underdense amorphous InGaZnO₄ of density 4.75 g/cm³, Zn atom (bonded to 3 O and 1 H; to 4 O without the defect; 1.97 Å from the defect) at an O vacancy holding two H (charge +2; as one H on metal and a hydroxyl; the missing O was bonded to 1 In and 3 Zn; nearest metals Zn at 1.9 Å, In at 1.9 Å, Zn at 2.0 Å, Zn at 3.1 Å and Zn at 3.2 Å) | r2SCAN (remark: not checked against measurements; a learned potential made the glass; without the cell's charged background, about 0.2 eV higher per unit of positive charge; with the core hole its sign may differ) | Zn 1s binding energy shift without final-state effects, relative to the Zn average in the defect-free film: 1.00 eV | initial-state ΔBE(Zn 1s) vs. the same atom without the defect: 0.79 eV